DFT results

B2O3NH3 (P1) by HSE06 -> computed band gap 7.0 eV
platinum monoboride (PtB) (P6_3/mmc), (11-22) face by r2SCAN -> surface energy 0.8 J/m²
ordered Cs0.5K3.5Br (R-3m), (10-14) face by r2SCAN -> work function 2.1 eV
ZnAl3SiN5 (P2221) by r2SCAN -> magnetic moment 0.0 μB per atom